DFT results

When tetragonal HfGeS (P4/nmm) is calculated with DFT (PBEsol), the C33 is 276.9 GPa, the C44 is 81.31 GPa, the Poisson's ratio νH in the Hill approximation is 0.234, the aggregate compressional wave velocity VP is 5.282 km/s, the polycrystalline transverse sound velocity is 3.111 km/s and the θD from the mean sound velocity is 400.4 K.

When cubic NiIrSrBaO6 (F-43m) is calculated with rMGGAC, the calculated Eg is 0.87 eV.

We ran DFT (PBEsol) on cubic SnPdSc (F-43m) and found that its enthalpy of formation is -0.85 eV per atom.

We ran AM05 on tetragonal Cu3Hf2Sc (P4/mmm) and found that its mean density of states in a window of roughly ±0.2 eV centred on EF is 1.213 states/eV per atom.

When trigonal CaNa2O2 (P-3m1) is calculated with DFT (PBEsol), the arithmetic mean of the Voigt and Reuss shear moduli is 41.82 GPa, the Young's modulus E in the Hill approximation is 103.6 GPa, the C11 is 137.7 GPa, the C12 is 51.77 GPa and the C13 is 40.29 GPa.

We ran GFN1-xTB (tight binding) on orthorhombic CGe (Pmm2) and found that its atomic volume is 12.9 A^3/atom.

We ran DFT (PBEsol) on Ta3W3N4 (P4mm) and found that its frequency of the lowest Γ-point optical mode (negative values denote imaginary frequencies) is 74.61 1/cm.

When trigonal LiPt2B (P-3m1) is calculated with DFT (PBEsol), the mean density of states in a window of roughly ±0.2 eV centred on EF is 0.282 states/eV per atom, the Fermi velocity averaged over the Fermi surface is 5.590 10⁵ m/s, the Drude ħω_p (rms average over x, y and z) is 4.883 eV, the in-plane Drude plasma frequency is 5.278 eV, the intraband plasma frequency ωp (E ∥ c) is 3.978 eV and the direction-averaged ρλ is 16.50 10⁻¹⁶ Ω m².

We ran TASK on monoclinic Al3InAsSb3 (Cm) (+3% biaxial strain in the (001) plane, other dimensions held) and found that its calculated smallest direct gap is 1.278 eV.

When BaCdO2 (P3121) is calculated with rSCAN, the average electron effective mass is 0.41 m₀.

When trigonal SnSi3 (P-3m1) (at 6 GPa) is calculated with DFT (PBEsol), the frequency of the lowest Γ-point optical mode (negative values denote imaginary frequencies) is 42.76 1/cm, the average lattice thermal conductivity at 300 K is 24.89 W/(m·K), the in-plane (⊥ c) lattice thermal conductivity at 300 K is 29.84 W/(m·K), the c-axis κ_lat at 300 K is 14.97 W/(m·K) and the isotropic average of the lattice thermal conductivity tensor at 300 K in the absence of isotopic disorder is 26.31 W/(m·K).

We ran DFT (PBEsol) on HgMg3S3Se (R3m) (remark: without LO-TO splitting) and found that its highest-frequency Γ mode without LO–TO splitting is 378 1/cm.